Simulation summary

formula, symmetry, case, theory, mean density of states in a window of roughly ±0.4 eV centred on EF [states/eV per atom]
BaCu2O3, Cmmm, "neutral O vacancy (3-fold site), 36-atom cell", r²SCAN+D4, 0.263
Ag₂ZnAsS₄, I4̄, -, v2-sregTM, 0.305